PBEsol on HSE06 geometries run on α-aluminum(III) oxide, N_{O}–N_{O} pair, q = -1, S = 1/2, approximately C1 symmetry finished: total aluminum spin population = 0.06 electrons, total nitrogen spin population = 0.83 electrons, total oxygen spin population = 0.11 electrons
r2SCAN+rVV10 run on hydrogenated amorphous silicon carbonitride (SiCN:H) with 21% H (modelled as Si46N32C26H28), one Kr atom, at one cell's lowest site, centred 2.36 Å from the nearest atom of the undisturbed glass, closest contact Kr to H 2.42 Å, at rest (remark: the glass is a bond-switching model; bonds of the glass change; counted from a lower form of the glass) finished: ω_harm of the guest (highest mode, fixed host) = 80 1/cm, 2nd highest harmonic frequency of the guest (host atoms fixed) = 50 1/cm, rigid-host harmonic frequency ω of guest mode 3 (in descending order of frequency) = 30 1/cm
PBEsol + Landauer transport run on sigma-11 coincidence site lattice boundary on (332) with symmetric tilt about [1-10] in fcc iridium (remark: the same calculation in r2SCAN missed its lab check) finished: RA product = 0.478 fΩ m², ⟨R⟩, average electron reflection probability = 48.2 %, G/A (Landauer) = 1.007 ×10¹⁵ S/m²
DD-PBE0 on HSE06 geometries run on monoclinic ZrO2 [P21/c], Cu on Zr's site, charge -2, spin 1/2, about C1 symmetry, nucleus: Zr with 7 O at 1.99 to 2.29 Å, 3.75 Å from the atom with the most spin (remark: hardly checked against measurements for such a metal; the isotropic part is numerically unsure by about 3 MHz; the isotropic part lacks core polarization) finished: a_iso(⁹¹Zr) = -4.60 MHz